Computed values

H-passivated Si(110) (initially one H per top-layer Si) with HCl added at a coverage of 0.8 nm⁻², recoil ejection of H from the surface, individual trajectory of hydrogen recoiling perpendicularly outward from the very top of the slab, initial kinetic energy 3.875 eV, 1 H–Si bond to the surface, 0 K, 1.25 nm² cell / r²SCAN molecular dynamics / m(H) within the atomic spheres at t = 2.08 fs 0.00 μ_B / m(H) within the atomic spheres at t = 4.75 fs 0.00 μ_B / m(H) within the atomic spheres at t = 8.68 fs 0.31 μ_B / m(H) within the atomic spheres at t = 14.18 fs 0.35 μ_B